Computed values

baddeleyite-type HfO₂, (Hᵢ–Nb_Hf) defect complex, q = 0 / r²SCAN (remark: such values missed their lab check) / initial-state ΔBE(O 1s) w.r.t. perfect crystal (one atom at r = 1.9 Å from defect center, 3rd highest value of 3 site types at this r) 0.08 eV / O 1s BE(defective) − BE(pristine), initial state only, single atom, 2nd highest value of 3 kinds of site at 1.9 Å from the defect centre 0.24 eV / oxygen 1s initial-state core-level shift (CLS) in binding energy with respect to the pristine crystal, for the one atom with the highest value among 3 inequivalent types 1.9 Å from the center of the defect 0.51 eV / O 1s XPS binding energy shift from the pristine host (initial-state approximation, one atom 2.1 Å away from the defect center) 0.07 eV / O 1s XPS binding energy shift from the pristine host (initial-state approximation, one atom 2.8 Å away from the defect center) 0.10 eV / O 1s core-electron binding energy shift ΔCEBE referenced to defect-free bulk (initial-state model, mean of 2 atoms at a distance of 2.9 Å from the defect centre) -0.01 eV
monoclinic ZrO₂ [P2₁/c], (Ga_Zr–Al_Zr) defect complex, q = -2 / r²SCAN (remark: such values missed their lab check) / O 1s XPS binding energy shift from the pristine host (initial-state approximation, one atom 1.2 Å away from the defect center) -0.95 eV / initial-state ΔE_B(O 1s), defective minus perfect crystal, for a single atom 2.1 Å from the defect centre (lower signed value of 2 site types there) -0.60 eV / initial-state O 1s core-level binding energy shift relative to the pristine crystal for an atom 2.1 Å from the defect center (higher value of 2 inequivalent site types at that distance) -0.36 eV / O 1s XPS binding energy shift from the pristine host (initial-state approximation, one atom 2.4 Å away from the defect center) -0.46 eV / O 1s XPS binding energy shift from the pristine host (initial-state approximation, one atom 2.7 Å away from the defect center) -0.40 eV / initial-state ΔE_B(O 1s), defective minus perfect crystal, for a single atom 2.9 Å from the defect centre (lower signed value of 2 site types there) -0.51 eV